Calculated properties

1. hexagonal La2O3 (P-3m1, trigonal), silicon substitutional on lanthanum, Cs-symmetric defect, net charge -1: r²SCAN (remark: the structure may be metastable in r2SCAN) mean Si–O distance (defect Si to 2 O neighbours) 1.725 Å, net μ_spin 0 μ_B
2. HfO2 (hafnium oxide) (Pca21, orthorhombic), silicon substitutional on hafnium paired with a carbon substitutional on oxygen, defect charge -2, O site with CN = 4, C1 point symmetry: HSE06 at r²SCAN's lattice mean Si–O distance (defect Si to 2 O neighbours) 1.691 Å, length of the defect's C-Si bond 1.850 Å